Calculations on the (010) surface of tantalum pentoxide (Ta2O5) (Cmmm) (6.5 Å thick film) with DFT (PBEsol) yield a specific surface energy of 0.79 J m-2.
Calculations on PtNiGeSi(100) surface (Pmn21) (3.6 Å thick film) with DFT (PBEsol) yield a DOS at EF of 0.743 states/eV per atom.